Calculated properties

At the transition-state theory on optB88-vdW//r2SCAN+rVV10 level, the reaction Mo(NMe2)4 → C8H23MoN4* + H* (by C-H scission; Mo(NMe2)4 = tetrakis(dimethylamido)molybdenum) at a full inhibitor layer of acetylacetone (enol) (bound by Hacac → C5H7O2* + ½ H2; 2.7 per nm²), less one molecule per cell, on bare W(110) (1.48 nm² cell, gas at 10 Pa) (remark: not checked against measurements; an unconfirmed saddle; assumes that the H is carried off; its electronic state is in doubt; with estimated vibrations) shows a log10(r_net / s⁻¹) per site at 150 °C, competing reactions neglected of 0.5, a log10(r_net / s⁻¹) per site at 250 °C, competing reactions neglected of -0.7 and a log10(r_net / s⁻¹) per site at 350 °C, competing reactions neglected of -1.6.
At the transition-state theory on optB88-vdW//r2SCAN+rVV10 level, the reaction Si-H* + SiH2I2 → Si-SiH2I* + HI on H-passivated Si(100)-2×1 with each dimer atom bonded to one H (at a gas pressure of 10 Pa, in a 1.18 nm² simulation cell) (remark: r2SCAN+rVV10 missed its lab check on sticking probabilities; an upper limit; other bonds change too; the saddle may be that of another motion; with estimated vibrations) shows a log10(r_net / s⁻¹) per site at 150 °C, competing reactions neglected of -13.1, a log10(r_net / s⁻¹) per site at 250 °C, competing reactions neglected of -10.6, a log10(r_net / s⁻¹) per site at 350 °C, competing reactions neglected of -8.9 and a log10(r_net / s⁻¹) per site at 450 °C, competing reactions neglected of -7.6.
At the transition-state theory on rev-vdW-DF2//r2SCAN+rVV10 level, the reaction O-H* + MoO2Cl2 → O-MoO2Cl* + HCl at a full inhibitor layer of butanoic acid (bound by nPrCOOH + OH* → C4H7O2* + H2O; 3.4 per nm²) on amorphous SiO2 surface bearing 4.1 OH groups per nm² (at a gas pressure of 10 Pa, in a 1.45 nm² simulation cell) (remark: not checked against measurements; an unconfirmed saddle; one patch of a glass that a learned potential made; the separated products may be too high; the slab has a lower form; with estimated vibrations) shows a log10(r_net / s⁻¹) per site at 250 °C, competing reactions neglected of -10.4, a log10(r_net / s⁻¹) per site at 400 °C, competing reactions neglected of -8.3 and a log10(r_net / s⁻¹) per site at 550 °C, competing reactions neglected of -6.9.
At the transition-state theory on optB88-vdW//r2SCAN+rVV10 level, the reaction [C2H3O2]* + HfCl4 → Cl* + [C2H3O2]HfCl3* at a full inhibitor layer of acetic acid (bound by AcOH + OH* → C2H3O2* + H2O; 3.8 per nm²) on disordered RuO2 layer on Ru(0001), with 3.8 OH per nm² (a model of ruthenium's native oxide) (at a gas pressure of 10 Pa, in a 1.57 nm² simulation cell) (remark: not checked against measurements; from a constrained structure, not a true saddle; its electronic state is in doubt; one patch of a glass that a learned potential made; other bonds change too; the product can fall back, so it assumes a further step that takes 1 s; with estimated vibrations) shows a log10(r_net / s⁻¹) per site at 150 °C, competing reactions neglected of -21.2, a log10(r_net / s⁻¹) per site at 250 °C, competing reactions neglected of -17.2 and a log10(r_net / s⁻¹) per site at 350 °C, competing reactions neglected of -14.8.
According to transition-state theory on rev-vdW-DF2//r2SCAN+rVV10, the reaction Hf(NMe2)4 → Hf(NMe2)3* + NMe2* (Hf(NMe2)4 = tetrakis(dimethylamido)hafnium) at a full inhibitor layer of (dimethylamino)dimethyl(octyl)silane (bound by SiMe2(nOct)(NMe2) → SiC12H28N* + ½ H2; 1.3 per nm²) on clean (111) facet of Cu (at a gas pressure of 10 Pa, in a 1.48 nm² simulation cell) (remark: not checked against measurements; an unconfirmed saddle; the inhibitors move aside, over an unknown barrier; the product can fall back, so it assumes a further step that takes 1 s; with estimated vibrations) has a log10(r_net / s⁻¹) per site at 150 °C, competing reactions neglected of -29.6, a log10(r_net / s⁻¹) per site at 250 °C, competing reactions neglected of -27.4 and a log10(r_net / s⁻¹) per site at 350 °C, competing reactions neglected of -26.0.
At the transition-state theory on optB88-vdW//r2SCAN+rVV10 level, the reaction Hf(NMe2)4 → Hf(NMe2)3* + NMe2* (Hf(NMe2)4 = tetrakis(dimethylamido)hafnium) at a full inhibitor layer of 3-hexyne (bound by hexyne + H* → C6H11*; 2.8 per nm²) on Cu native-oxide surrogate, Cu2O(100) with 5.6 bridging OH per square nanometer (at a gas pressure of 10 Pa, in a 1.43 nm² simulation cell) (remark: not checked against measurements; a higher saddle may lie on the way; a product has no bond to the surface, and might desorb; a surface atom is drawn up, over an unknown barrier; an unconfirmed saddle; the product can fall back, so it assumes a further step that takes 1 s; with estimated vibrations) shows a log10(r_net / s⁻¹) per site at 150 °C, competing reactions neglected of -26.3, a log10(r_net / s⁻¹) per site at 250 °C, competing reactions neglected of -23.5 and a log10(r_net / s⁻¹) per site at 350 °C, competing reactions neglected of -22.6.
At the transition-state theory on r2SCAN+rVV10 level, the reaction [C4H7O2]* + MoO2Cl2 → Cl* + [C4H7O2]MoO2Cl at a full inhibitor layer of butanoic acid (bound by nPrCOOH + NH2* → C4H7O2* + NH3; 4.3 per nm²) on amorphous Si3N4 with 4.3 NH2 and 4.3 NH per nm² (1.16 nm² cell, gas at 10 Pa) (remark: not checked against measurements; a higher saddle may lie on the way; from a constrained structure, not a true saddle; its edge-sharing tetrahedra may be unusually reactive; one patch of a glass that a learned potential made; other bonds change too; the slab has a lower form; the true top may be higher; with estimated vibrations) shows a log10(r_net / s⁻¹) per site at 250 °C, competing reactions neglected of -23.5, a log10(r_net / s⁻¹) per site at 400 °C, competing reactions neglected of -18.3 and a log10(r_net / s⁻¹) per site at 550 °C, competing reactions neglected of -15.0.
At the transition-state theory on r2SCAN+rVV10 level, the reaction Ru(EtCp)(NC4H4) → Ru(EtCp)* + NC4H4* (Ru(EtCp)(NC4H4) = (ethylcyclopentadienyl)(pyrrolyl)ruthenium) at a full inhibitor layer of bis(dimethylamino)dimethylsilane (bound by SiMe2(NMe2)2 → SiC6H17N2* + ½ H2; 1.9 per nm²), less one molecule per cell, on bare Ru(0001) (1.57 nm² cell, gas at 10 Pa) (remark: not checked against measurements; an unconfirmed saddle; with estimated vibrations) shows a log10(r_net / s⁻¹) per site at 150 °C, competing reactions neglected of -3.4, a log10(r_net / s⁻¹) per site at 250 °C, competing reactions neglected of -0.3 and a log10(r_net / s⁻¹) per site at 350 °C, competing reactions neglected of 0.8.
At the transition-state theory on r2SCAN+rVV10 level, the reaction O-H* + MoO2Cl2 → O-MoO2Cl* + HCl on amorphous MoO3 with 4.1 OH per nm² (a model of molybdenum's native oxide) (1.46 nm² cell, gas at 10 Pa) (remark: this method missed its lab check on sticking probabilities; an upper limit; from a constrained structure, not a true saddle; one patch of a glass that a learned potential made; with estimated vibrations) shows a log10(r_net / s⁻¹) per site at 150 °C, competing reactions neglected of -1.7, a log10(r_net / s⁻¹) per site at 250 °C, competing reactions neglected of -1.5, a log10(r_net / s⁻¹) per site at 350 °C, competing reactions neglected of -1.3 and a log10(r_net / s⁻¹) per site at 450 °C, competing reactions neglected of -1.1.
At the transition-state theory on rev-vdW-DF2//r2SCAN+rVV10 level, the reaction Mo(PhEt)2 → C16H19Mo* + H* (by C-H scission, on the surface's metal atoms; Mo(PhEt)2 = bis(ethylbenzene)molybdenum) at a full inhibitor layer of butylphosphonic acid (bound by BuPO3H2 → PC4H10O3* + ½ H2; 5.6 per nm²) on bare TiN(100) (1.78 nm² cell, gas at 10 Pa) (remark: not checked against measurements; a surface atom is drawn up, over an unknown barrier; from a constrained structure, not a true saddle; its electronic state is in doubt; the final products' energy is unknown; with estimated vibrations) shows a log10(r_net / s⁻¹) per site at 150 °C, competing reactions neglected of -99.7, a log10(r_net / s⁻¹) per site at 250 °C, competing reactions neglected of -81.0 and a log10(r_net / s⁻¹) per site at 350 °C, competing reactions neglected of -68.3.
At the transition-state theory on optB88-vdW//r2SCAN+rVV10 level, the reaction AlMe3 → AlMe2* + Me* (AlMe3 = trimethylaluminium) at a full inhibitor layer of acetic acid (bound by AcOH + OH* → C2H3O2* + H2O; 5.4 per nm²), less one molecule per cell, on amorphous Al2O3 surface bearing 7.2 OH groups per nm² (at a gas pressure of 10 Pa, in a 1.11 nm² simulation cell) (remark: not checked against measurements; from a constrained structure, not a true saddle; one patch of a glass that a learned potential made; other bonds change too; the product can fall back, so it assumes a further step that takes 1 s; the reference layer relaxed to a lower form; the slab has a lower form; with estimated vibrations) shows a log10(r_net / s⁻¹) per site at 150 °C, competing reactions neglected of -20.9, a log10(r_net / s⁻¹) per site at 250 °C, competing reactions neglected of -17.8 and a log10(r_net / s⁻¹) per site at 350 °C, competing reactions neglected of -17.4.
According to transition-state theory on rev-vdW-DF2//r2SCAN+rVV10, the reaction Ge-H* + PCl3 → Ge-Cl* + PHCl2 on H-terminated Si0.5Ge0.5(100)-(2×1) (one H per dimer atom) (at a gas pressure of 10 Pa, in a 1.22 nm² simulation cell) (remark: this method missed its lab check on sticking probabilities; a lower path may exist; one random arrangement of the alloy) has a log10(r_net / s⁻¹) per site at 150 °C, competing reactions neglected of -9.5, a log10(r_net / s⁻¹) per site at 250 °C, competing reactions neglected of -7.7, a log10(r_net / s⁻¹) per site at 350 °C, competing reactions neglected of -6.4 and a log10(r_net / s⁻¹) per site at 450 °C, competing reactions neglected of -5.4.